Simulation summary

Formula	Symmetry	System	Theory	Result
NaCl-type yttrium monosulfide	-	-	G₀W₀@r2SCAN	lifetime of electrons at 2 eV by G0W0 5.3 fs; inelastic mean free path of electrons at 2 eV by G0W0 4.5 nm; inelastic mean free path of electrons at 5 eV by G0W0 1.0 nm; lifetime of holes at 2 eV by G0W0 2.8 fs; inelastic mean free path of holes at 2 eV by G0W0 1.6 nm
C3Ti4	C2/m	start: r²SCAN	G₀W₀@r2SCAN	lifetime of electrons at 2 eV by G0W0 6.2 fs; inelastic mean free path of electrons at 2 eV by G0W0 1.6 nm; lifetime of holes at 2 eV by G0W0 10.6 fs; inelastic mean free path of holes at 2 eV by G0W0 2.7 nm; inelastic mean free path of electrons at 5 eV by G0W0 0.3 nm
Bi3In5	I4/mcm	-	G₀W₀@r2SCAN	lifetime of electrons at 2 eV by G0W0 11.3 fs; inelastic mean free path of electrons at 2 eV by G0W0 7.6 nm; inelastic mean free path of electrons at 5 eV by G0W0 1.5 nm; lifetime of holes at 2 eV by G0W0 5.4 fs; inelastic mean free path of holes at 2 eV by G0W0 3.7 nm
BaCaSr4	P-3m1	start: r²SCAN	G₀W₀@r2SCAN	lifetime of electrons at 2 eV by G0W0 2.3 fs; inelastic mean free path of electrons at 2 eV by G0W0 0.9 nm; lifetime of holes at 2 eV by G0W0 1.3 fs; inelastic mean free path of holes at 2 eV by G0W0 0.8 nm; inelastic mean free path of electrons at 5 eV by G0W0 0.2 nm
NiPt2V	Pmmn	start: r²SCAN	G₀W₀@r2SCAN	lifetime of electrons at 2 eV by G0W0 3.3 fs; inelastic mean free path of electrons at 2 eV by G0W0 2.1 nm; lifetime of holes at 2 eV by G0W0 2.7 fs; inelastic mean free path of holes at 2 eV by G0W0 0.6 nm; inelastic mean free path of electrons at 5 eV by G0W0 1.3 nm
Al4Cu3Si4	Ibam	start: r²SCAN	G₀W₀@r2SCAN	lifetime of electrons at 2 eV by G0W0 12.3 fs; inelastic mean free path of electrons at 2 eV by G0W0 7.7 nm; lifetime of holes at 2 eV by G0W0 11.9 fs; inelastic mean free path of holes at 2 eV by G0W0 6.4 nm; inelastic mean free path of electrons at 5 eV by G0W0 1.8 nm
ReB2-type WB2	P63/mmc	-	G₀W₀@r2SCAN	lifetime of electrons at 2 eV by G0W0 13.5 fs; inelastic mean free path of electrons at 2 eV by G0W0 10.5 nm; inelastic mean free path of electrons at 5 eV by G0W0 1.9 nm; lifetime of holes at 2 eV by G0W0 11.8 fs; inelastic mean free path of holes at 2 eV by G0W0 5.7 nm
VCoB3	Cmcm	-	G₀W₀@r2SCAN	lifetime of electrons at 2 eV by G0W0 4.8 fs; inelastic mean free path of electrons at 2 eV by G0W0 1.3 nm; inelastic mean free path of electrons at 5 eV by G0W0 0.7 nm; lifetime of holes at 2 eV by G0W0 4.5 fs; inelastic mean free path of holes at 2 eV by G0W0 1.2 nm